Simulation summary

Crystal  Symmetry  System  Functional  Remark  Result
triclinic W₄Sn₂TeS₇Se₄  P1  middle pair  SOGGA11  doubtful: the cells may differ in a second way, such as a distortion that only some of them made, so their differences needn't come from the stated change  calculated widest gap near the Fermi level 0.383 eV; calculated gap between filled and empty levels 0.383 eV
rhombohedral FePtPdNi  R3m  (11-20) slab, 5.3 Å film  PBEsol  -  magnetic moment 1.1 μB per atom
monoclinic BaSr₅O₆  C2/m  (010) slab, 16.5 Å film  r²SCAN  -  surface energy 1.4 J/m²
BaMg2Sb2  I4/mmm  neutral Sb vacancy, 45-atom cell, from the pure elements  r²SCAN  -  formation energy 3.0 eV
Rb2TiCl4Br2  I4/mmm  (100) surface, 14.3 Å film  r²SCAN+D3(BJ)-ATM  -  surface energy 0.2 J/m²
rhombohedral ScGa₂CrO₆  R3  -  B3PW91  -  calculated band gap 4.7 eV
ScHf4Rh5  P4/mmm  (101) surface, 9.5 Å film  HSE06  doubtful: it includes the strain energy of another functional's geometry  surface energy 2.1 J/m²
hexagonal Nb₃S₄  P6₃/m  O at the S position (6-fold site), 1 in 16  rSCAN  -  density of states within about 0.4 eV of the Fermi level 0.424 states/eV per atom
orthorhombic Ti₃Ta₂NbRu₆  Fmm2  vanadium at the Ti position (site 3 of 3), 1 in 6  HSE06  -  density of states within about 0.4 eV of the Fermi level 0.583 states/eV per atom; spin polarisation near the Fermi level 15.22 %; net spin moment of the cell 2.455 μB; largest spin moment on one atom 2.168 μB
hexagonal Ti₆PtGe₂  P-62m  neutral Ti-on-Ge antisite defect, 27-atom cell, from the pure elements  r²SCAN+rVV10  doubtful: it includes the strain energy of another functional's geometry  formation energy 2.3 eV
hexagonal Fe₆AlGaSi₄  P6/mmm  -  PBEsol  -  magnetocrystalline anisotropy per volume (positive for an easy axis) 1.249 MJ/m³; orbital moment of the most magnetic element 0.049 μB; energy of mixing from Fe3GaSi2 and Fe3AlSi2 in the P6/mmm structure -0.692 meV/atom; Poisson's ratio (Hill average) 0.259; longitudinal speed of sound in a polycrystal 7.467 km/s; transverse speed of sound in a polycrystal 4.259 km/s
orthorhombic InGaAlP₃  Cmc2₁  -  r²SCAN+D3(BJ)  -  hole mass (harmonic mean over directions) 0.341 m_e
orthorhombic Nb₂Ru₂CN  Imma  -  r²SCAN+SOC  -  volume 12 Å³ per atom
MgZrPdAg  F-43m  neutral Mg-on-Zr antisite, 32-atom cell  r²SCAN+D3(BJ)  -  density of states within about 0.4 eV of the Fermi level 0.589 states/eV per atom
monoclinic YHOS  P2₁/m  -  PBEsol  -  shear modulus (Hill average) 32.06 GPa; Young's modulus (Hill average) 84.09 GPa; Poisson's ratio (Hill average) 0.311; longitudinal speed of sound in a polycrystal 5.537 km/s; transverse speed of sound in a polycrystal 2.898 km/s; elastic Debye temperature 391.3 K
Sc4IrCu2Al  R-3m  Zr substituting for Sc (next to 3 Al, 4 Cu, 1 Ir and 6 Sc), 1 in 16  PBEsol  -  density of states within about 0.4 eV of the Fermi level 0.627 states/eV per atom